Calculated properties

Lu<sub>3</sub>BN (space group R-3m, #166)
functional: DFT (r2SCAN)
net moment: 0.0 μB per atom

CaTm<sub>5</sub>MgS<sub>8</sub> (space group Immm, #71)
functional: DFT (r2SCAN)
energy of formation: -2.3 eV per atom

YZrTe<sub>2</sub> (space group R-3m, #166)
functional: DFT (r2SCAN)
largest atomic moment: 0.79 μB
magnetisation: 0.00 T
size of the spin polarisation at Fermi level: 0.00 %
lead of parallel spins over the best other order: -56 meV per magnetic atom

Zn<sub>2</sub>PtO<sub>4</sub> (space group P4<sub>1</sub>22, #91)
functional: DFT (r2SCAN)
bulk modulus: 179 GPa

Fe5Co4Al (space group R3m)
functional: DFT (r2SCAN)
largest atomic moment: 2.98 μB
magnetisation: 2.02 T
size of the spin polarisation at Fermi level: 32 %
lead of parallel spins over the best other order: 65 meV per magnetic atom

BaFe2N2 (space group Cmmm)
functional: hybrid DFT (HSE06)
calculated band gap: 0.3 eV

(NO)(CO<sub>2</sub>)(BF<sub>4</sub>) (space group P2<sub>1</sub>/m, #11)
functional: BSE on r²SCAN
linear dichroism of the N K edge: 25.68 Mb
depth of the N K edge's first peak under the conduction band by the Bethe-Salpeter equation: 8.6 eV

SnGeS<sub>2</sub> (space group Pmn2<sub>1</sub>, #31), (010) slab
functional: r²SCAN+rVV10
surface energy: 0.3 J/m²

IrB (space group P6<sub>3</sub>mc, #186)
functional: DFT (r2SCAN)
volume: 13 Å³ per atom

LiGaAs4 (space group P21/c)
functional: r²SCAN+rVV10
shear modulus: 19 GPa
Young's modulus: 50 GPa

YSc<sub>2</sub>P<sub>2</sub>S (space group Immm, #71)
functional: DFT (PBEsol)
bulk modulus: 100 GPa

ScAlO<sub>3</sub> (space group Pbcn, #60)
functional: DFT (PBEsol)
density: 3.30 g/cm³
energy above competing phases: 72 meV/atom
measured: ScAlO3 (perovskite, Pnma): density 4.28 g/cm³